Computed values

Ni2GeSi (100) surface (Pmn2_1, No. 31), film 8.5 angstroms in thickness | optB88-vdW (remark: doubtful: it includes the strain energy of another functional's geometry) | surface energy σ 1.82 J/m^2
rock-salt KCl (110) surface, film 8.8 angstroms in thickness | HSE06@PBE | electron affinity 1.21 eV; vs experiment: KCl (Fm-3m): electron affinity = 0.4 eV
Zn2SeTe (11-20) surface (P3m1, No. 156), film 8.3 angstroms in thickness | HSE06@PBE | computed bandgap energy 2.79 eV; vs experiment: bulk ZnSe0.5Te0.5 (alloy, F-43m): band gap = 2.3 eV
HfNi2Si2 (100) surface (I4/mmm, No. 139), film 5.6 angstroms in thickness | GGA-PBE | mean NN distance 2.348 Å | distance between the top and bottom atomic planes of the slab 4.206 Å | shortest interatomic distance 2.203 Å
CsCaH3 (R-3m), neutral Ca vacancy, under -1% of biaxial strain in the (111) plane (on the ordered crystal's own axes), 45-atom cell | PW91 | total magnetization of the cell 2 Bohr magnetons | maximum spin magnetic moment on a single atom 0.183 Bohr magnetons
YSc2In2N5 (R-3m), neutral Sc vacancy, 30-atom cell | GGA-PBEsol (remark: doubtful: the moment doesn't fit the electron count, so bands are partly filled on this k-mesh) | total magnetization of the cell 1.972 Bohr magnetons | maximum spin magnetic moment on a single atom 0.269 Bohr magnetons
TiIrSi2 (010) surface (P2_1/m, No. 11), film 6.0 angstroms in thickness | r2SCAN meta-GGA (remark: doubtful: it includes the strain energy of another functional's geometry) | surface energy σ 1.46 J/m^2
Cd4Ca4As3PCl4 (P-6m2, No. 187) | PBE+D4 | mixing energy relative to CdCaAsCl and CdCaPCl in the P-6m2 structure -0.173 meV/atom